First-principles data

Compound & Space group & Functional & Remark & Energy of mixing from InSe and InS in the Fm-3m structure [meV/atom] \\
\hline
In$_4$SeS$_3$ & Pm$\bar{3}$m & PBEsol & doubtful: the cell and its end members may not have kept one structure & 7.709 \\